Calculated properties

[HISS] ordered Zr0.125Ti0.875N [No. 65], neutral nitrogen vacancy (site 2 of 3), cell size N_atoms = 32: density of states N(E) averaged over approximately E_F ± 0.4 eV = 0.325 states/eV per atom
[HISS] Ru-Co-Rh-Al compound Ru3CoRh2Al6 [No. 65], neutral ruthenium vacancy (site 2 of 2), cell size N_atoms = 36: density of states N(E) averaged over approximately E_F ± 0.4 eV = 0.220 states/eV per atom
[MACE-MPA-0 (machine-learned potential)] Pd-Cu-Ag compound PdCu3Ag5 [No. 44]: ΔE_f = 0.04 eV atom⁻¹
[PBEsol] Y-Mn-Ni-Ga compound Y2MnNi3Ga4 [No. 115], neutral gallium vacancy (site 2 of 3), cell size N_atoms = 30 (remark: doubtful): net spin magnetization integrated over the cell = 8.133 μB
[PBEsol] Nb-V compound Nb5V [No. 12]: density of states N(E) averaged over approximately E_F ± 0.2 eV = 1.516 states/eV per atom
[MS-B86bl] In2Ti2O7 [C2/m], (110) surface, 15.6 Å film: E_vac − E_CBM = 3.73 eV
[PBEsol] Mg-Y-Ga compound Mg2YGa4 [No. 15], (001)-oriented surface, 14.4 Å thick: vacuum work function = 3.91 eV
[r²SCAN] La2PtAuZn4 [Amm2]: density of states N(E) averaged over approximately E_F ± 0.4 eV = 0.539 states/eV per atom